compound & symmetry & case & method & remark & result \\
\hline
sinoite (Si$_2$N$_2$O) & - & O$_{\mathrm{N}}$-N$_{\mathrm{O}}$, charge -1, spin 1/2, about C1 symmetry, nucleus: N with 2 Si at 1.61 to 1.62 Å, part of the defect, 4.41 Å from the atom with the most spin & hybrid DFT (HSE06) & this charge is never the stable one & isotropic ¹⁴N hyperfine coupling a 0.04 MHz; axial ¹⁴N hyperfine coupling b (A∥ = a + 2b) 0.14 MHz; quadrupole coupling eQVzz/h of ¹⁴N 0.95 MHz; field-gradient asymmetry η 0.59; net spin on the atom (in its Voronoi cell) 0.002 electrons; net p spin on the atom (in its PAW sphere) 0.001 electrons \\
tin at the coincidence-lattice interface between Ru(0001) and the O-terminated (0001) face of α-quartz SiO$_2$ & - & 1 solute per 0.82 nm², 13:4 surface unit cell match, twist angle 13.9°, SiO$_2$ strain -0.9% and -0.9% & RPBE & the same calculation in r2SCAN missed its lab check; an idealized interface, with no sites tried inside the SiO2; the fracture surfaces are metastable; the bare oxygen-rich face may have a lower form & Rice-Wang change in the work of separation per solute atom (negative if embrittling) (solute on the Ru fracture surface) -1.00 eV \\
zincblende GeSi & - & Ir$_{\mathrm{Ge}}$ defect, modeled as ordered, uncharged defect, 1 unpaired e⁻ & PBEsol (partly with r2SCAN force constants) + T-matrix & not checked against measurements; leaves out scattering by the defect's spin or reorientation; from a small supercell, whose images affect the defect strongly; the real, disordered material conducts heat much less well & lowest resonant phonon-scattering frequency (sharp or broad, from the scattering phase shifts) 1.7 THz \\
GaN & No. 186 & N primary knock-on atom (PKA), wurtzite, coordinated by 4 Ga, 192-atom supercell at 0 K, recoil direction about 3° from [10$\bar{1}$0] and 59° from the direction to a bonded neighbor, impact parameter 0.5 Å with the Ga atom 3.7 Å ahead, single trajectory at a recoil energy of 20.6 eV & RPBE on r2SCAN geometries & not checked against measurements & energy stored in the relaxed damage 7.73 eV \\